Computed values

We ran r2SCAN meta-GGA on At4 O12 Pb1 in P-1, No. 2 and found that its energy above hull is 72 meV/atom, its density is 7.63 g/cm³ and its formation energy with spin-orbit coupling is -0.258 eV/atom.
We ran r2SCAN meta-GGA on C6 Mn2 N6 Ru1 in P-31m, No. 162 and found that its electron mass (in the ab plane) is 1.4 m_e and its electron mass (along c) is 0.90 m_e.
When H1 Li2 Mg1 Sb1 in P4/mmm, No. 123 is calculated with r2SCAN meta-GGA, the volume is 15.4 Å³ per atom.
When B2 Fe5 Hf2 V1 in P4/mbm, No. 127 is calculated with r2SCAN meta-GGA, the energy of formation is -0.28 eV per atom.
We ran r2SCAN+rVV10 on Ca1 Cs2 Pa1 S4 in P2/m, No. 10 and found that its volume is 29.9 Å³ per atom.
When Cu1 Mg30 Ni1 O32 in P4/mmm, No. 123 is calculated with r2SCAN+U, the bulk modulus is 168 GPa.
When Ni2TeO6 in P42/mnm is calculated with HSE06 hybrid DFT, the sizes of the largest moments within atomic spheres (Ni) is 1.08 μB.
When Nd1 Tl3 in Pm-3m, No. 221 is calculated with r2SCAN meta-GGA, the states at the Fermi level per eV per atom of its element (Nd 5d) is 0.68, the states at the Fermi level per eV per atom of its element (Tl 6s) is 0.068 and the states at the Fermi level per eV per atom of its element (Tl 6p) is 0.31.
When Dy1 Pd1 Zn1 in P-62m, No. 189 is calculated with r2SCAN meta-GGA, the elastic constant (C11) is 134 GPa, the elastic constant (C12) is 78.9 GPa, the elastic constant (C13) is 85.7 GPa, the elastic constant (C33) is 117 GPa and the elastic constant (C44) is 31.2 GPa.
When VPd6Au2 in P-62m is calculated with r2SCAN meta-GGA, the elastic constant (C11) is 249 GPa, the elastic constant (C12) is 150 GPa, the elastic constant (C13) is 112 GPa, the elastic constant (C33) is 261 GPa and the elastic constant (C44) is 28.7 GPa.
When CsNaPuF6 in P-31c is calculated with r2SCAN+U, the electrons per atom (filled shells, F 2p) is 5.6 and the band centre from the valence band top (filled shells, F 2p) is -2.94 eV.
When Ag3 Cl1 Se3 Te1 in R3m, No. 160 is calculated with r2SCAN+rVV10, the field gradient Vzz (Ag) is 4.35 ×10²¹ V/m², the field gradient's asymmetry (Ag) is 0.72, the field gradient Vzz (Te) is -30.4 ×10²¹ V/m², the field gradient's asymmetry (Te) is 0.00, the field gradient Vzz (Se) is 44.2 ×10²¹ V/m² and the field gradient's asymmetry (Se) is 0.29.